Relaxed structures from a DFT study of Ni on Zn's site in ZnO (P63mc)

They can include metastable forms and reference structures, such as a clean host or a free molecule. Learned potentials proposed many of the starting structures, and made any amorphous part.

A periodic cell (NiO70Zn69, net moment 2 μB), relaxed in HSE06:
140
Lattice="0 11.2078 -5.2115 8.0885 -8.4059 -5.2115 -8.0885 -8.4059 -5.2115" pbc="T T T"
O -0.001 -9.347 -13.651
O -0.002 -3.733 -13.656
Zn 0.008 -7.473 -13.048
Zn -1.618 -4.671 -13.032
Zn 1.617 -4.678 -13.047
Zn -3.238 -1.869 -13.029
Zn -0.001 -1.865 -13.029
Zn 3.235 -1.865 -13.029
O -0.008 -13.055 -11.052
O -3.234 -7.473 -11.052
O 0.003 -7.469 -11.064
O 3.232 -7.469 -11.064
O -1.617 -4.67 -11.053
O 1.617 -4.672 -11.065
O -3.237 -1.869 -11.05
O 1.617 0.935 -11.053
O -1.624 -10.267 -11.048
O 1.617 -10.269 -11.048
O -0.001 -1.866 -11.05
O 3.235 -1.866 -11.05
O -4.875 0.918 -11.035
O -1.626 0.935 -11.05
O 4.86 0.935 -11.05
Ni -6.47 1.913 -10.465
Zn -0.014 -14.919 -10.422
Zn -1.627 -12.133 -10.422
Zn 1.617 -12.137 -10.424
Zn -0.002 -9.335 -10.429
Zn -1.615 -6.539 -10.43
Zn 1.617 -6.537 -10.429
Zn -3.234 -3.737 -10.426
Zn 0.002 -3.737 -10.43
Zn 3.232 -3.736 -10.43
Zn -4.861 -0.945 -10.418
Zn -1.62 -0.935 -10.425
Zn 1.617 -0.932 -10.424
Zn 4.855 -0.934 -10.424
Zn -3.249 1.863 -10.426
Zn -0.003 1.866 -10.426
Zn 3.238 1.866 -10.426
Zn 6.484 1.864 -10.426
O -4.847 -6.531 -8.451
O -6.472 1.863 -8.492
O -1.621 -12.14 -8.443
O 1.617 -12.141 -8.445
O -3.242 -9.341 -8.438
O -0.002 -9.339 -8.448
O 3.237 -9.339 -8.448
O -1.617 -6.539 -8.449
O 1.617 -6.538 -8.449
O 4.851 -6.539 -8.449
O -6.471 -3.738 -8.445
O -3.232 -3.734 -8.446
O 0.001 -3.736 -8.449
O 3.233 -3.736 -8.449
O 6.466 -3.734 -8.446
O -4.853 -0.941 -8.44
O -1.616 -0.934 -8.445
O 1.617 -0.934 -8.445
O 4.85 -0.934 -8.445
O -3.238 1.868 -8.447
O -0.001 1.867 -8.446
O 3.235 1.867 -8.446
O 6.472 1.868 -8.447
O -4.852 4.672 -8.445
O -1.619 4.67 -8.447
O 1.617 4.668 -8.448
O 4.853 4.67 -8.447
Zn -4.857 -10.278 -7.808
Zn -1.619 -10.272 -7.818
Zn 1.617 -10.272 -7.822
Zn 4.854 -10.272 -7.818
Zn -3.236 -7.47 -7.82
Zn 0 -7.472 -7.821
Zn 3.234 -7.472 -7.821
Zn -4.85 -4.665 -7.819
Zn -1.616 -4.671 -7.822
Zn 1.617 -4.67 -7.82
Zn 4.85 -4.671 -7.822
Zn -6.472 -1.872 -7.815
Zn -3.232 -1.868 -7.816
Zn 0.001 -1.868 -7.817
Zn 3.233 -1.868 -7.817
Zn 6.466 -1.868 -7.816
Zn -4.863 0.933 -7.837
Zn -1.621 0.934 -7.821
Zn 1.617 0.934 -7.818
Zn 4.855 0.934 -7.821
Zn -3.236 3.735 -7.821
Zn -0.001 3.735 -7.822
Zn 3.235 3.735 -7.822
Zn -1.617 6.537 -7.817
Zn 1.617 6.534 -7.818
O -6.472 -7.397 -5.852
O -3.24 -7.474 -5.84
O -0.002 -7.474 -5.841
O 3.235 -7.474 -5.841
O 6.474 -7.473 -5.84
O -1.616 -4.671 -5.841
O 1.617 -4.672 -5.841
O 4.85 -4.671 -5.841
O -4.846 -4.65 -5.841
O -3.231 -1.861 -5.837
O 0.003 -1.868 -5.836
O 3.231 -1.868 -5.836
O -1.62 0.933 -5.841
O 1.617 0.933 -5.836
O -3.237 3.736 -5.841
O -0.003 3.735 -5.843
O 3.237 3.735 -5.843
O -1.617 6.537 -5.839
O 1.617 6.525 -5.841
O 0.022 9.326 -5.823
Zn -4.841 -6.513 -5.211
Zn -1.619 -6.54 -5.215
Zn 1.617 -6.54 -5.216
Zn 4.853 -6.54 -5.215
Zn -3.227 -3.727 -5.211
Zn 0.001 -3.737 -5.212
Zn 3.233 -3.737 -5.212
Zn -4.852 -0.929 -5.218
Zn -1.613 -0.932 -5.208
Zn 1.617 -0.933 -5.203
Zn 4.847 -0.932 -5.208
Zn -3.24 1.867 -5.219
Zn -0.004 1.869 -5.218
Zn 3.238 1.869 -5.218
Zn -1.62 4.67 -5.214
Zn 1.617 4.661 -5.213
Zn 0.007 7.462 -5.206
O -3.234 -3.735 -3.231
O 0.001 -3.735 -3.232
O 3.233 -3.735 -3.233
O -1.612 -0.935 -3.227
O 1.617 -0.924 -3.217
O -0.008 1.875 -3.24
Zn 0.003 -1.872 -2.595
Zn -1.619 0.936 -2.609
Zn 1.617 0.958 -2.617
Zn -0.004 3.741 -2.608

A periodic cell (NiO70Zn69, net moment 2 μB), relaxed in HSE06:
140
Lattice="0 11.2078 -5.2115 8.0885 -8.4059 -5.2115 -8.0885 -8.4059 -5.2115" pbc="T T T"
O 0.004 -9.348 -13.657
O 0 -3.735 -13.657
Zn 0 -7.478 -13.032
Zn -1.615 -4.673 -13.035
Zn 1.62 -4.67 -13.038
Zn -3.235 -1.864 -13.034
Zn 0.001 -1.865 -13.037
Zn 3.233 -1.87 -13.035
O -1.621 -10.272 -11.051
O 1.617 -10.277 -11.053
O -0.001 -7.474 -11.052
O 3.234 -7.474 -11.053
O -1.606 -4.672 -11.057
O 1.623 -4.671 -11.057
O -3.231 -1.859 -11.056
O 0.003 -1.866 -11.057
O 3.236 -1.869 -11.056
O -4.855 0.933 -11.05
O -1.618 0.941 -11.053
O 1.618 0.934 -11.055
O 4.85 0.931 -11.055
O -0.009 -13.08 -11.047
O -3.24 -7.467 -11.045
Zn -0.007 -14.948 -10.424
Zn 1.619 -12.151 -10.443
Zn -1.621 -12.14 -10.424
Zn 0 -9.343 -10.427
Zn -1.617 -6.538 -10.425
Zn 1.617 -6.538 -10.428
Zn -3.213 -3.725 -10.435
Zn 0.008 -3.734 -10.43
Zn 3.238 -3.736 -10.427
Zn -4.852 -0.935 -10.425
Zn -1.612 -0.927 -10.429
Zn 1.62 -0.933 -10.426
Zn 4.852 -0.936 -10.425
Zn -6.473 1.865 -10.424
Zn -3.238 1.871 -10.427
Zn 0.002 1.87 -10.427
Zn 3.235 1.867 -10.424
Zn 6.467 1.862 -10.426
O 1.619 -12.144 -8.459
O -3.168 -3.702 -8.458
O 0.023 -3.73 -8.45
O -4.855 4.673 -8.46
O -1.618 -12.136 -8.445
O -3.241 -9.329 -8.444
O -0.001 -9.339 -8.447
O 3.233 -9.342 -8.448
O -4.876 -6.522 -8.429
O -1.621 -6.536 -8.445
O 1.616 -6.538 -8.448
O 4.847 -6.539 -8.447
O -6.477 -3.762 -8.43
O 3.242 -3.734 -8.447
O 6.469 -3.738 -8.446
O -4.853 -0.941 -8.445
O -1.603 -0.918 -8.45
O 1.624 -0.929 -8.447
O 4.855 -0.932 -8.445
O -6.472 1.865 -8.445
O -3.238 1.868 -8.447
O 0.005 1.874 -8.447
O 3.237 1.873 -8.443
O 6.471 1.863 -8.446
O -1.618 4.67 -8.447
O 1.622 4.671 -8.441
O 4.853 4.671 -8.441
Ni -4.816 -4.643 -7.861
Zn -4.856 -10.269 -7.819
Zn -1.622 -10.267 -7.821
Zn 1.616 -10.278 -7.825
Zn 4.848 -10.281 -7.824
Zn -3.247 -7.459 -7.82
Zn -0.002 -7.472 -7.82
Zn 3.231 -7.475 -7.82
Zn -1.586 -4.669 -7.817
Zn 1.63 -4.672 -7.818
Zn 4.854 -4.673 -7.818
Zn -6.469 -1.882 -7.821
Zn 0.006 -1.864 -7.821
Zn 3.238 -1.867 -7.819
Zn 6.471 -1.871 -7.82
Zn -3.218 -1.846 -7.819
Zn -4.854 0.93 -7.821
Zn -1.614 0.946 -7.82
Zn 1.619 0.938 -7.818
Zn 4.852 0.935 -7.815
Zn -3.24 3.738 -7.826
Zn 0.001 3.741 -7.818
Zn 3.237 3.738 -7.808
Zn -1.622 6.539 -7.824
Zn 1.618 6.539 -7.814
O -4.859 -4.672 -5.887
O -6.479 -7.476 -5.836
O -3.238 -7.469 -5.841
O 0.001 -7.469 -5.841
O 3.233 -7.473 -5.84
O 6.464 -7.476 -5.837
O -1.615 -4.67 -5.839
O 1.619 -4.67 -5.838
O 4.85 -4.671 -5.837
O -3.235 -1.868 -5.841
O 0.001 -1.867 -5.841
O 3.234 -1.866 -5.839
O -1.62 0.934 -5.841
O 1.618 0.937 -5.838
O -3.235 3.735 -5.845
O 0.001 3.735 -5.838
O 3.244 3.742 -5.823
O -1.62 6.536 -5.843
O 1.619 6.532 -5.833
O -0.002 9.336 -5.839
Zn -4.86 -6.53 -5.233
Zn -1.619 -6.539 -5.215
Zn 1.618 -6.538 -5.21
Zn 4.849 -6.539 -5.21
Zn -3.244 -3.742 -5.231
Zn 0.002 -3.734 -5.211
Zn 3.234 -3.734 -5.212
Zn -4.855 -0.936 -5.216
Zn -1.618 -0.935 -5.213
Zn 1.617 -0.932 -5.212
Zn 4.851 -0.931 -5.213
Zn -3.238 1.868 -5.215
Zn -0.004 1.867 -5.212
Zn 3.231 1.87 -5.202
Zn -1.619 4.668 -5.215
Zn 1.615 4.665 -5.202
Zn -0.002 7.468 -5.214
O -3.24 -3.74 -3.249
O 0 -3.737 -3.231
O 3.233 -3.732 -3.232
O -1.622 -0.939 -3.234
O 1.614 -0.932 -3.233
O -0.014 1.86 -3.234
Zn -0.001 -1.868 -2.607
Zn -1.629 0.927 -2.606
Zn 1.605 0.938 -2.602
Zn -0.007 3.723 -2.602
